First-principles data

## CaAg2Sn in Fm-3m
HSE results
E_form: -0.35 eV/atom